[HSE06] monoclinic SrCuCrSe3 (space group P21/m, monoclinic): theoretical min. direct gap = 1.04 eV
[r2SCAN] tetragonal Ca2Rh4AuSb3 (space group P-4m2, tetragonal): interband contribution to ε2 at 3 eV = 9.2, interband contribution to ε2 at 5 eV = 6.2
[r2SCAN] NiPtBi2 (space group P-3m1): bulk modulus K = 109 GPa
[r2SCAN shifted to the HSE06 gap] orthorhombic Na4CaH6 (space group Cmcm, orthorhombic): refractive index in the long-wavelength limit = 1.70, electronic contribution to the dielectric constant = 2.90, index of refraction n for 589 nm light = 1.76, optical birefringence (λ → ∞) = 0.012, birefringence (λ = 589 nm) = 0.010, Abbe number Vd = 20
[r2SCAN+rVV10] tetragonal AcCuCl4 (space group I41/a, tetragonal): energy offset between the first and second valence bands = 0.00 eV
[r2SCAN+rVV10] rhombohedral Rb4CaBr6 (space group R-3c, rhombohedral): in-plane (ab) electron effective mass = 0.40 m₀, electron effective mass along c = 0.36 m₀
[r2SCAN+rVV10] trigonal BaLaPt2Sb2 (space group P-3m1, trigonal): reflectance at a wavelength of 450 nm = 29 %, reflectance at a wavelength of 550 nm = 35 %, reflectance at a wavelength of 633 nm = 42 %, reflectance at a wavelength of 650 nm = 42 %
[r2SCAN+rVV10 shifted to the HSE06 gap] triclinic C6H4CuN5 (space group P-1, triclinic): refractive index at 35° from [001] at a wavelength of 589 nm = 1.71, refractive index at 589 nm in a direction 31° from the a axis = 2.16, refractive index for 589 nm light polarised at an angle of 54° to the b-axis = 2.29